Simulation summary

At the PBEsol level, ZrAuIn2 (P4/mmm) shows a density of electronic states g(E) within roughly 0.4 eV on either side of the Fermi level of 0.415 states/eV per atom.
According to r2SCAN+rVV10, ZrTi3V8 (P3m1) has a density of electronic states g(E) within roughly 0.4 eV on either side of the Fermi level of 1.774 states/eV per atom.
According to r2SCAN, an iron substitutional on nickel (next to 1 Co, 1 Ge, 7 Ni and 4 Si) in CoNi7Si2Ge2 (Pm) (1 in 14) has a density of electronic states g(E) within roughly 0.4 eV on either side of the Fermi level of 0.543 states/eV per atom.
At the WC level, a platinum substitutional on palladium in SrPdZnGe2 (I-4m2) (1 in 5) shows a density of electronic states g(E) within roughly 0.4 eV on either side of the Fermi level of 0.334 states/eV per atom.
At the r2SCAN level, a neutral H interstitial in Ca2Pt3AlGe4 (P-4m2) (30-atom cell) shows a density of electronic states g(E) within roughly 0.4 eV on either side of the Fermi level of 0.344 states/eV per atom.
According to r2SCAN+SOC, a neutral Au vacancy in PdAu2Zn2 (R-3m) (35-atom cell) has a density of electronic states g(E) within roughly 0.4 eV on either side of the Fermi level of 0.244 states/eV per atom.
At the PBEsol level, a tin substitutional on silicon in MgLaRhSi2 (I-4m2) (1 in 10) shows a density of electronic states g(E) within roughly 0.4 eV on either side of the Fermi level of 0.500 states/eV per atom.
According to HSE06, V4PS8 (F-43m) has a density of electronic states g(E) within roughly 0.4 eV on either side of the Fermi level of 0.175 states/eV per atom, a spin polarisation of the electronic states near the Fermi level of -35.52 % and a maximum local spin moment of 1.025 μB.
At the HSE06 level, a lanthanum substitutional on scandium (12-fold site) in Sc3AsTe (P21/m) (1 in 18) shows a density of electronic states g(E) within roughly 0.4 eV on either side of the Fermi level of 0.562 states/eV per atom.
According to HSE06, neutral iridium on the molybdenum site (next to 3 Ir, 10 Mo and 1 Pt) in Mo12Ir2PtAl (Pmm2) (32-atom cell) has a density of electronic states g(E) within roughly 0.4 eV on either side of the Fermi level of 0.647 states/eV per atom.
According to r2SCAN+SOC, CaPt3P (C2/m) has a density of electronic states g(E) within roughly 0.4 eV on either side of the Fermi level of 0.399 states/eV per atom.
At the HISS level, Al8C3N4 (R-3m) shows a density of electronic states g(E) within roughly 0.4 eV on either side of the Fermi level of 0.060 states/eV per atom.
At the r2SCAN level, a neutral carbon vacancy (next to 3 Cr and 3 Ta) in TaCr3Al2C2 (P3m1) (32-atom cell) shows a density of electronic states g(E) within roughly 0.4 eV on either side of the Fermi level of 0.618 states/eV per atom.
According to PBEsol, a bismuth substitutional on titanium (14-fold site) in Ti2Ni (Fd-3m) (1 in 16) has a density of electronic states g(E) within roughly 0.4 eV on either side of the Fermi level of 1.366 states/eV per atom.
At the OFR2 level, Mn3Ir (Fm-3m) shows a density of electronic states g(E) within roughly 0.4 eV on either side of the Fermi level of 0.883 states/eV per atom, a spin polarisation of the electronic states near the Fermi level of 1.64 % and a maximum local spin moment of 3.917 μB. When Mn3Ir (L12 (AuCu3 type), Pm-3m) is measured, the ordered moment is 2.6 μB (for Mn).
At the PBEsol level, Mg3Sc4 (Fmmm) shows a density of electronic states g(E) within roughly 0.4 eV on either side of the Fermi level of 1.211 states/eV per atom.
At the PBEsol level, a neutral oxygen interstitial in WPt2Cu (P4/mmm) (32-atom cell) shows a density of electronic states g(E) within roughly 0.4 eV on either side of the Fermi level of 0.524 states/eV per atom.
At the PBEsol level, Ba4SrInAl5 (P-6m2) shows a density of electronic states g(E) within roughly 0.4 eV on either side of the Fermi level of 0.664 states/eV per atom.
According to vdW-DF2, TiNi2Al (Fm-3m) has a density of electronic states g(E) within roughly 0.4 eV on either side of the Fermi level of 0.831 states/eV per atom.
At the PBEsol level, a neutral lanthanum vacancy (site 1 of 3) in La5Si2Sb (Fmmm) (32-atom cell) shows a density of electronic states g(E) within roughly 0.4 eV on either side of the Fermi level of 1.108 states/eV per atom.
At the r2SCAN level, a neutral scandium vacancy (site 3 of 3) in Sc5Ru4Ga (P4/mmm) (40-atom cell) shows a density of electronic states g(E) within roughly 0.4 eV on either side of the Fermi level of 0.690 states/eV per atom.
At the MVS level, CuInTe2 (R3m) shows a density of electronic states g(E) within roughly 0.4 eV on either side of the Fermi level of 0.057 states/eV per atom.
According to r2SCAN+SOC, Sn5Ge4Si3 (Cm) has a density of electronic states g(E) within roughly 0.4 eV on either side of the Fermi level of 0.120 states/eV per atom.
At the r2SCAN+SOC level, a neutral hydrogen interstitial in Ti2Hf3C3N2 (R3m) (40-atom cell) shows a density of electronic states g(E) within roughly 0.4 eV on either side of the Fermi level of 0.248 states/eV per atom.
At the PBEsol level, Nb substituting for V (15-fold site) in V5Si3 (P63/mcm) (1 in 20) shows a density of electronic states g(E) within roughly 0.4 eV on either side of the Fermi level of 0.818 states/eV per atom and a maximum local spin moment of 0.000 μB.
At the r2SCAN+SOC level, ScZr4Se8 (R-3m) shows a density of electronic states g(E) within roughly 0.4 eV on either side of the Fermi level of 0.418 states/eV per atom.
At the r2SCAN level, a ruthenium substitutional on aluminum in PdAl2 (Fm-3m) (1 in 32) (remark: doubtful) shows a density of electronic states g(E) within roughly 0.4 eV on either side of the Fermi level of 0.382 states/eV per atom.
According to HSE12s, Zr4Zn2In5 (P2/m) has a density of electronic states g(E) within roughly 0.4 eV on either side of the Fermi level of 0.319 states/eV per atom.
According to PBEsol, a germanium substitutional on aluminum in A15 V3Al (12.5% Ge) has a density of electronic states g(E) within roughly 0.4 eV on either side of the Fermi level of 1.456 states/eV per atom.
At the LDA level, a neutral hydrogen interstitial in BaMn2As2O (P4/mmm) (24-atom cell) shows a density of electronic states g(E) within roughly 0.4 eV on either side of the Fermi level of 0.636 states/eV per atom, a spin polarisation of the electronic states near the Fermi level of -1.58 %, a total spin moment per cell of 0.652 μB and a maximum local spin moment of 3.011 μB.
According to HISS, neutral antimony on the scandium site (next to 4 Sb and 2 Se) in Sc4Sb3Se (Cmmm) (32-atom cell) has a density of electronic states g(E) within roughly 0.4 eV on either side of the Fermi level of 0.248 states/eV per atom.
At the r2SCAN level, Ag substituting for Ti in B2 TiCo (Pm-3m) (6.25% Ag) shows a density of electronic states g(E) within roughly 0.4 eV on either side of the Fermi level of 0.530 states/eV per atom, a spin polarisation of the electronic states near the Fermi level of 65.06 %, a total spin moment per cell of 12.49 μB and a maximum local spin moment of 1.395 μB.